Calculated properties

compound & symmetry & system & theory & remark & EA [eV] \\
\hline
CsFeGaF$_{6}$(11$\bar{2}$0) surface & P312 & 10.8 Å thick & hybrid DFT (HSE06) & - & 2.29 \\
Hg2ZnS3 & Cmc21 & (100) surface, 6.0 Å film & PBEsol+SOC & - & 4.32 \\
Tl$_{2}$MnSiSe$_{4}$(100) surface & I$\bar{4}$2m & 7.9 Å thick & DFT-PBEsol & not the ground state & 4.94 \\
Mg$_{3}$Hg$_{2}$Se$_{5}$(100) surface & I$\bar{4}$m2 & 4.3 Å thick & DFT (r2SCAN) & - & 3.82 \\
iron dititanate (FeTi$_{2}$O$_{5}$) & Cmcm & (001) slab, 10.0 Å thick & r²SCAN+rVV10 & - & 3.50 \\
actinium oxychloride (AcOCl) & P4/nmm & (100) slab, 6.3 Å thick & DFT (r2SCAN) & - & 1.11 \\
RbFeO$_{6}$I(11$\bar{2}$0) surface & P312 & 10.1 Å thick & DFT (r2SCAN) & - & 6.02 \\
Ca3HfZr2N6 & C2/m & (100) surface, 21.1 Å film & DFT (LDA) & - & 3.22 \\
In$_{2}$AlNP$_{2}$(010) surface & Imm2 & 7.9 Å thick & HLE16 & - & 5.04 \\
KAt & Fm-3m & (110) surface, 12.7 Å film & DFT-PBEsol & - & 2.35 \\
Ba2YO3F & P4/nmm & (100) surface, 10.8 Å film & DFT (r2SCAN) & - & 0.73 \\
CaBi$_{2}$O$_{4}$(010) surface & Fdd2 & 6.0 Å thick & hybrid DFT (HSE06) & - & 2.43 \\